Within SG4, TiAgAl5 in P4/mmm is found to have a density of states within about 0.2 eV of the Fermi level of 0.392 states/eV per atom.
Within HISS, ordered Mg0.5Zn1.5Pd in P6/mmm (remark: without LO-TO splitting) is found to have a highest zone-center phonon frequency of 281 cm-1.
InCdBiBr6 in P312 was studied in DFT (PBEsol), where its bulk modulus equals 16 GPa.
Y2GaAlC in P4/mmm was studied in DFT (PBEsol), where its density of states within about 0.2 eV of the Fermi level equals 0.250 states/eV per atom, its shear modulus (Hill average) equals 70.11 GPa, its Young's modulus (Hill average) equals 170.0 GPa, its elastic constant C11 equals 207.3 GPa, its elastic constant C12 equals 12.87 GPa and its elastic constant C13 equals 63.62 GPa.
InGa4PAs4 in R3m ((0001) biaxial strain, ε = -0.75%) was studied in hybrid DFT (HSE06), where its lowest optical phonon at the zone centre (negative if imaginary) equals 40.90 cm⁻¹.
Li2TlAlSe4 in I-4 was studied in PET-OMAD-S (machine-learned potential) (remark: without LO-TO splitting), where its highest zone-center phonon frequency equals 372 cm-1.
Ba2RuRhGe2 in P-4m2 was studied in DFT (PBEsol), where its lowest optical phonon at the zone centre (negative if imaginary) equals 72.06 cm⁻¹.
Hf2GeS4Se2 in Cm (under uniaxial strain of -1% in the [010] direction) was studied in rVV10 (remark: without LO-TO splitting), where its highest zone-center phonon frequency equals 342 cm-1.
Within DFT (r2SCAN), CsKLi4LaAcAs4 in Cm (remark: doubtful) is found to have a mean electron effective mass of 0.58 m_e.
Within DFT (PBEsol), Ac4SeS3Te2 in Cm is found to have a volume of 32.7 Å³/atom.
RbNaZn2P2 in P4mm was studied in DFT (r2SCAN) (remark: without LO-TO splitting), where its highest zone-center phonon frequency equals 299 cm-1.
Rh3Pt3Au2Zn4 in I4/mmm was studied in DFT (r2SCAN), where its volume equals 14.5 Å³/atom.
Na4Au2PBi in Amm2 was studied in evGW0@r2SCAN, where its calculated band gap equals 0.65 eV.
Within DFT (r2SCAN), Nb2CrMn in Fm-3m is found to have a volume of 14.4 Å³/atom.
Mo7Cu in P4/mmm was studied in DFT (PBEsol), where its volume equals 15.0 Å³/atom.
Within DFT (r2SCAN), HfSc3Ti4P4 in I4mm is found to have a density of 5.302 g/cm³, a mean distance to the nearest neighbour of 2.645 Å, a lattice constant a of 5.256 Å, a lattice constant c of 14.25 Å, a mean distance from Sc to its 5 nearest neighbours of 2.731 Å and a mean distance from Hf to its 5 nearest neighbours of 2.726 Å.